First-principles data

r²SCAN predicts that MgHfS₂ (P6₃/mmc, hexagonal) has a density ρ of 6.42 g cm⁻³, an E_hull (compound itself excluded from the hull) of 110 meV atom⁻¹ and a cohesive energy of 5.07 eV per atom. r²SCAN predicts that Ti2TcFe (P4/mmm) has a density ρ of 7.34 g cm⁻³, an E_hull (compound itself excluded from the hull) of 14 meV atom⁻¹, a cohesive energy of 5.44 eV per atom and an electronic density of states at the Fermi level N(EF) of 0.58 per eV per atom. r²SCAN+rVV10 predicts that La3MgO (Pm-3m) has a density ρ of 5.70 g cm⁻³, an E_hull (compound itself excluded from the hull) of -35 meV atom⁻¹, a cohesive energy of 4.79 eV per atom and an electronic density of states at the Fermi level N(EF) of 0.70 per eV per atom. r²SCAN gives Ir13O26(O2) (P2/m) a density ρ of 11.12 g cm⁻³, an E_hull (compound itself excluded from the hull) of 37 meV atom⁻¹, a cohesive energy of 5.07 eV per atom and an electronic density of states at the Fermi level N(EF) of 0.49 per eV per atom. r²SCAN gives orthorhombic potassium cyanide (Pmmn, orthorhombic) a density ρ of 1.60 g cm⁻³, an E_hull (compound itself excluded from the hull) of 121 meV atom⁻¹ and a cohesive energy of 4.79 eV per atom. Experimentally, KCN (cubic, Fm-3m) has a density of 1.52 g/cm³ (298 K). r²SCAN+rVV10 gives RbAlTiO₄ (P6₃, hexagonal) a density ρ of 3.17 g cm⁻³, an E_hull (compound itself excluded from the hull) of 21 meV atom⁻¹ and a cohesive energy of 6.07 eV per atom. r²SCAN gives Sc₂Nb₂AlC₂Br (P6₃/mmc, hexagonal) a density ρ of 5.44 g cm⁻³, an E_hull (compound itself excluded from the hull) of 80 meV atom⁻¹, a cohesive energy of 5.98 eV per atom and an electronic density of states at the Fermi level N(EF) of 0.23 per eV per atom. r²SCANh gives Ag₁₅InGaP₁₅N₃₂ (I-4, tetragonal) a density ρ of 6.34 g cm⁻³. r²SCAN+rVV10 predicts that ordered Sn₀.₅Ge₀.₅Se (R3m, rhombohedral) has a density ρ of 5.79 g cm⁻³, an E_hull (compound itself excluded from the hull) of 64 meV atom⁻¹ and a cohesive energy of 3.53 eV per atom. r²SCAN gives Ag₂NiO₂ (C2/m, monoclinic) a density ρ of 8.53 g cm⁻³, an E_hull (compound itself excluded from the hull) of 34 meV atom⁻¹, a cohesive energy of 3.82 eV per atom and an electronic density of states at the Fermi level N(EF) of 0.32 per eV per atom. r²SCAN predicts that Na₂RuO₃ (C2/c, monoclinic) has a density ρ of 4.88 g cm⁻³, an E_hull (compound itself excluded from the hull) of -15 meV atom⁻¹ and a cohesive energy of 4.37 eV per atom. r²SCAN gives Al₃GeSe₂ (P3m1, trigonal) a density ρ of 3.46 g cm⁻³, an E_hull (compound itself excluded from the hull) of 126 meV atom⁻¹, a cohesive energy of 3.76 eV per atom and an electronic density of states at the Fermi level N(EF) of 0.18 per eV per atom.